First-principles data

Formula	System	Method	Remark	Zn 2p3/2 core-level binding energy (CLBE, from the surface's pre-adsorption vacuum level, aligned to one measured peak) [eV]
hydroxylated wurtzite ZnO(10-10), with 3.0 terminal OH, 3.0 bridging OH and 3.0 H2O per nm²	Zn atom (in C2H5Zn; bonded to C, and to 2 O of the surface) of the adsorbed product of the step O-H* + ZnEt2 → O-ZnEt* + C2H6, coverage 0.75 per nm²	PBEsol ΔSCF on r²SCAN+rVV10 geometries	its lab check passed, but had no case like this; its calibration, in a metal, may not carry over; the product may have lower forms	1026.55